{"formula": "orthorhombic Ti2Se(100) on top of cubic LiCl(100)", "xc": "r2SCAN+rVV10", "closest atomic contact across the interface [Å]": 2.47, "dipole potential step across the interface [eV]": 0.862}